According to GGA-PBE, Zr3Si5C8 (P-4) (+0.5% biaxial strain in the (100) plane) has a hole mass (harmonic mean over directions) of 0.727 m_e.
According to optB88-vdW, orthorhombic Na2MoO4 (Cmcm) (on the lattice of Na2CrO4) has a hole mass (harmonic mean over directions) of 2.047 m_e.
At the GGA-PBEsol level, orthorhombic Zr3Ge3N8 (Imm2) (+1% uniaxial strain along [001]) (remark: doubtful) shows a hole mass (harmonic mean over directions) of 2.470 m_e.
At the GGA-PBEsol level, a two-dimensional structure of ZrTiSeS3O2 (+1% biaxial strain in its plane) shows a hole mass (harmonic mean over directions) of 0.314 m_e, an energy relative to the unstrained cell of 1.386 meV/atom and a mean in-plane stress, positive in tension of 1.249 N/m.
According to DFT-LDA, a two-dimensional structure of Sb2S3 has a hole mass (harmonic mean over directions) of 1.929 m_e.
At the GGA-PBE level, Zn2SnSiO6 (R3) (-2.4% biaxial strain in the (0001) plane) (remark: doubtful) shows a hole mass (harmonic mean over directions) of 1.785 m_e.
According to DFT-LDA, orthorhombic PbGeSSe (Pmc21) (-0.5% biaxial strain in the (010) plane) has a hole mass (harmonic mean over directions) of 0.498 m_e.
According to DFT-LDA, KBiTi2O6 (Amm2) has a hole mass (harmonic mean over directions) of 1.571 m_e.
At the LAK level, cubic Zr3GeO8 (P-43m) (remark: doubtful) shows a hole mass (harmonic mean over directions) of 3.026 m_e.
According to DFT-LDA, SnSiO4 (P21/c) (-1% uniaxial strain along [100]) has a hole mass (harmonic mean over directions) of 1.513 m_e, an energy relative to the unstrained cell of 0.755 meV/atom and a uniaxial stress, positive in tension of -2.489 GPa.
At the revPBE level, orthorhombic KBiHf2O6 (Amm2) shows a hole mass (harmonic mean over directions) of 1.866 m_e.
At the RPBE+D3+SOC level, rhombohedral AgAlO2 (R3m) (at 4.5 GPa) shows a hole mass (harmonic mean over directions) of 1.624 m_e.